When Ag3Co5 [Pmm2] is calculated with PBEsol, the volume is 12.9 Å³ per atom.

We ran PBEsol on ordered Y2Sn0.5Ge0.5Se [P2/m] and found that its volume is 25.0 Å³ per atom.

When CaCu4In [F-43m] ((110)-plane biaxial strain: +1%) is calculated with PET-OMat-S (machine-learned potential), the volume is 16.1 Å³ per atom.

We ran HSE06+D3(BJ) on ordered Ta0.5Nb0.5S2 [P-3m1] ((0001)-plane biaxial strain: -1%) and found that its volume is 17.6 Å³ per atom.

When GaSSe [Pmna] is calculated with r2SCAN, the volume is 24.4 Å³ per atom.

We ran PET-OMat-S (machine-learned potential) on CrPt5 [P4/mmm] (+0.5% biaxial strain in the (001) plane) and found that its volume is 15.0 Å³ per atom.

We ran LDA on B2 W0.5Mo0.5 ((001)-plane biaxial strain: +2%) and found that its volume is 15.6 Å³ per atom.

When Al5Mn [P-62m] is calculated with r2SCAN, the volume is 14.0 Å³ per atom.